PdKRb2Cl4F2 [C2/m]; HSE06 (remark: doubtful: the cell and its end members may not have kept one structure); ΔE_mix vs. I4/m Rb2KPdF6 and I4/m Rb2KPdCl6 -11.58 meV atom⁻¹